DFT results

Compound; Symmetry; Method; Remark; Formation enthalpy [eV atom⁻¹]; lab value
simple cubic barium bismuth oxide; -; rSCAN; doubtful: it includes the strain energy of another functional's geometry; -2.0; -
2H-niobium(IV) sulfide; -; LDA; doubtful: it includes the strain energy of another functional's geometry; -1.3; NbS2 (phase not stated): formation enthalpy -356 kJ/mol (298.15 K)
Pb3HgS3Se; R3m; PET-OMAD-S (machine-learned potential); -; -0.4; -
SnSbSe2; P2_1/m; LDA; doubtful: it includes the strain energy of another functional's geometry; -0.2; -
rubidium tribromoplumbate (RbPbBr3); R-3c; LDA; doubtful: it includes the strain energy of another functional's geometry; -1.5; -
beta-berlinite (aluminium orthophosphate); -; TPSS; doubtful: it includes the strain energy of another functional's geometry; -2.7; AlPO4 (α, berlinite): formation enthalpy -1733.8 kJ/mol, or -2.995 eV/atom (298.15 K)
W3TiS7Te; P3m1; r2SCAN+D3(BJ); -; -0.9; -
NbVPt14; P-1; SevenNet-0 (machine-learned potential); -; -0.3; -
yttrium monocarbide (YC); P-6m2; SOGGA11; -; 0.2; -
Au9AlSn2; P4/mmm; MACE-MPA-0 (machine-learned potential); -; -0.1; -
YCo2P2; P4/nmm; PET-OMat-S (machine-learned potential); -; -1.0; -
HfWZr2Si4; Pmm2; HSE06; -; -0.4; -